Computed values

crystal & symmetry & system & method & result \\
\hline
monoclinic Sc2BiSbSe6 & Cm & +4.5% shear strain between [001] and [010] & r2SCAN+D3(BJ) & me* 0.57 m_0 \\
SrPdNiZn5 & Imm2 & - & PBEsol & heat of formation -0.25 eV per atom \\